Calculated properties

Formula; Symmetry; Method; Energy relative to the CuPt type structure [meV/atom]
hexagonal PdPt; P-6m2, hexagonal; PET-MAD-S 1.6 (machine-learned potential); 40.58